DFT results

When a niobium atom occupying a hafnium lattice site next to a barium atom occupying a hafnium lattice site in monoclinic hafnium oxide (charge 0, spin 1/2, about C1 symmetry, nucleus: Nb with 7 O at 1.82 to 2.28 Å, part of the defect, 4.68 Å from the atom with the most spin) is calculated with PBEsol on HSE06 geometries (remark: not checked against measurements; this charge is never the stable one), the nuclear quadrupole coupling constant for niobium-93 is 94.4 MHz. When Co_i in amorphous ZrO₂ (in charge state +2, EF = (E_VBM + E_CBM)/2, averaged over the most favourable site per cell) is calculated with r2SCAN+rVV10 on r2SCAN geometries (remark: not checked against measurements; a learned potential made the glass), the insertion energy relative to bulk Co is -0.57 eV and the dissolution energy with respect to a free Co atom is -5.46 eV. When lithium in an interstitial position in niobium (Nb) (Im-3m) is calculated with optB86b-vdW on r2SCAN geometries (remark: not checked against measurements), the heat of solution of Li from bulk lithium is 3.53 eV. When intact adsorbed (3-aminopropyl)triethoxysilane on clean Mo(110) surface (adsorbate coverage of 0.65 per nm²) is calculated with r2SCAN on r2SCAN+rVV10 geometries, the post-adsorption work function φ is 2.90 eV. We ran rev-vdW-DF2 on NH2 adsorbed on Ir(111) precovered with 7.8 Cl per nm² (1.03 nm² cell) (remark: the layer rearranges into a higher form than its reference, and a lower one may exist; the search may have missed a lower arrangement of the layer) and found that its sum of net atomic Bader charges over the adsorbate is -0.11 e, its Δφ on adsorption is -0.26 eV and its largest harmonic frequency of the adsorbed species is 3210 1/cm. When tetragonal (P42/nmc) ZrO2 with Ba on 6.25% of the cation sites and Mo on 6.25% of the cation sites (stress-free, one quasi-random Zr28Ba2Mo2O64 cell) is calculated with PBEsol (remark: the same calculation in r2SCAN+rVV10 missed its lab check; the monoclinic phase is strongly distorted), the energy relative to the m-phase is -7.9 meV per formula unit. When RhCp(CO)2 adsorbed on Rh(211) precovered with 11.2 H per nm² (simulation cell of 1.78 nm² in the surface plane) is calculated with optB88-vdW//rev-vdW-DF2 (remark: the same calculation in rev-vdW-DF2 missed its lab check on clean surfaces; an adsorbate's ring lies on the surface, and has nearly left its metal), the adsorption energy E_ads (negative = bound) is -3.37 eV. When SiHCl₃ adsorbate on the Si-terminated (021) surface of ZrSi₂ (axis setting c < a < b) is calculated with r2SCAN+rVV10//rev-vdW-DF2 (remark: the same calculation in rev-vdW-DF2 missed its lab check on binding energies), the Gibbs adsorption energy within the harmonic approximation at 200 °C and 10 Pa is 0.79 eV, the Gibbs adsorption energy within the harmonic approximation at 300 °C and 10 Pa is 1.02 eV and the Gibbs adsorption energy within the harmonic approximation at 400 °C and 10 Pa is 1.25 eV. We ran rev-vdW-DF2 on the reaction Al(N(CH3)2)2(dmap)* → Al(N(CH3)2)2* + dmap* on Al-terminated Ni2Al3(10-11) (dmap: 1-dimethylamino-2-propoxide) (remark: this method missed its lab check; the barrier may be too low, as DFT didn't follow the whole path) and found that its ETS − EIS, with the adsorbed reactant as initial state is 0.58 eV and its transition-state level on the energy profile, with the gas-phase reactant as zero is -2.47 eV. When ZrCpCl3* + AlI₂* → ZrCpCl2* + AlClI₂* on Al-terminated D0_23-ZrAl₃(110) is calculated with optB88-vdW//rev-vdW-DF2 (remark: this method puts whole depositions too far uphill), the ΔE_rxn (species adsorbed separately) is -0.40 eV. When an iron atom occupying a germanium lattice site in rutile germanium dioxide (μ_tot(q = +1) = 3 μB, μ_tot(q = 0) = 2 μB) is calculated with HSE06, the ΔQ in the one-dimensional configuration coordinate diagram (+1/0) is 1.00 amu^½ Å and the largest atomic displacement between the +1 and 0 charge states is 0.05 Å. When a vacancy of P in zinc-blende GaP (F-43m) (net spin 0 μB at charge +1 and 1 μB at charge 0) is calculated with HSE06 (remark: one charge is never the lowest (negative U); such values missed their lab check), the energy released on relaxing charge state +1 from the equilibrium geometry of charge state 0 to its own is 0.48 eV, the electron–phonon coupling strength (Huang–Rhys factor) in charge state +1, from the geometry of charge state 0 is 37, the energy of the effective phonon mode at charge +1, 1D configuration coordinate for the +1/0 transition is 12 meV, the energy released on relaxing charge state 0 from the equilibrium geometry of charge state +1 to its own is 0.36 eV, the electron–phonon coupling strength (Huang–Rhys factor) in charge state 0, from the geometry of charge state +1 is 31 and the energy of the effective phonon mode at charge 0, 1D configuration coordinate for the +1/0 transition is 11 meV. When the reaction N-H* + AlMe2(OiPr) → N-AlMe(OiPr)* + CH4 (first ligand exchange) on TiN(111), with a full layer of NH in the places of the next N (0.93 nm² cell) is calculated with r2SCAN+rVV10 (remark: this method missed its lab check on barriers), the surface reaction barrier from the adsorbed reactant, E_act is 0.80 eV, the apparent barrier referenced to separated reactants is -0.58 eV, the reverse barrier height with respect to the products in their adsorbed state is 1.88 eV and the max(Ej − Ei) over all states i and later states j of the reaction path, including the desorbed state is 0.80 eV. We ran HSE06 ΔSCF on r2SCAN+rVV10 geometries on a Si atom (in SiH3; bonded to 3 H, and to Ge of the surface) of the adsorbed product of the step SiH3(NiPr2) → SiH3* + NiPr2* on p(2×2) asymmetric-dimer reconstruction of clean Ge(100) (adsorbate coverage of 0.78 per nm²) (remark: its lab check passed, but had no case like this; the product may have lower forms) and found that its binding energy Eb of the silicon 2p3/2 level with respect to the vacuum level of the surface without adsorbates (calibrated to one measured line) is 104.71 eV. When Y_i in amorphous Ru₈₀P₂₀ (initial guess: largest voids, structure relaxed, mean across sites) is calculated with r2SCAN (remark: this method missed its lab check; a learned potential made the glass; some hops end in hardly any well; single hops understate the barrier to diffusion), the migration barrier of the lowest-energy single hop, relative to its starting site is 1.99 eV. When an ordered monolayer of the carboxylic acid C9H18O2 (R-COOH → RCOO* + ½ H2, R = octyl) on bare Pd(111) surface (5.09 molecules per square nanometre, with 1 in the computational cell) is calculated with r2SCAN+rVV10 on rev-vdW-DF2 geometries (remark: this kind of calculation missed its lab check; r2SCAN+rVV10's magnetism here may be an artefact; such changes were mostly too negative), the work function shift ΔΦ on coating is -1.28 eV.